DFT results

Crystal; System; Functional; Remark; Result
a 6-atom Mg cluster on Si(111), with one CH3 on each top Si atom; lowest form found, unreacted with the surface; HSE06+D3(BJ)//r²SCAN+rVV10; "the same calculation in r2SCAN+rVV10 missed its lab check; a larger cell may hold a lower, longer shape; the heaped form may be barely stable, or a saddle"; "energy released per atom when isolated adatoms aggregate into the cluster (positive if exothermic) 0.30 eV; Eb/n relative to isolated gas-phase atoms (positive = bound) 0.52 eV; dissociation energy into adsorbed 4-atom and 2-atom clusters 0.58 eV"
6-atom aluminum nucleus on the surface of monolayer MoTe2; lowest-energy isomer identified, without surface reaction; r²SCAN+rVV10; this method missed its lab check; "energy released per atom when isolated adatoms aggregate into the cluster (positive if exothermic) 0.98 eV; energy to remove one atom from the cluster as an isolated adatom 2.03 eV; E_form per atom (vs. bulk metal) 1.32 eV; Eb/n relative to isolated gas-phase atoms (positive = bound) 2.42 eV; dissociation energy into adsorbed 4-atom and 2-atom clusters 2.73 eV; dissociation energy into adsorbed 3-atom and 3-atom clusters 3.18 eV"
Ir_3 on Mo(110)-(2×1)-O (0.5 ML, threefold hollow sites); lowest-energy structure found, surface reactions included; RPBE; "the same calculation in r2SCAN+rVV10 missed its lab check; may include a change of the surface itself; it reacts with the surface, and a lower structure may well be missing"; energy released per atom when isolated adatoms aggregate into the cluster (positive if exothermic) 0.48 eV
a 2-atom Ti cluster on α-cristobalite SiO2(101) with 2.4 OSiMe3 and 2.4 OH per nm²; lowest form found, unreacted with the surface; r²SCAN+rVV10; "this method missed its lab check; may include a change of the surface itself; an atom lies within the surface; rests on an intact structure that is metastable against reacting with the surface; the flat form may be barely stable, or a saddle"; "energy released per atom when isolated adatoms aggregate into the cluster (positive if exothermic) 1.20 eV; energy to remove one atom from the cluster as an isolated adatom 2.41 eV; E_form per atom (vs. bulk metal) 2.89 eV; Eb/n relative to isolated gas-phase atoms (positive = bound) 1.99 eV"
Pt_4 on clean rutile TiO2(110); lowest-energy isomer identified, without surface reaction; DFT (PBEsol); "the same calculation in r2SCAN+rVV10 missed its lab check; depends on the slab's thickness"; "energy released per atom when isolated adatoms aggregate into the cluster (positive if exothermic) 1.66 eV; energy to remove one atom from the cluster as an isolated adatom 2.30 eV; E_form per atom (vs. bulk metal) 2.04 eV; dissociation energy into adsorbed 2-atom and 2-atom clusters 3.27 eV"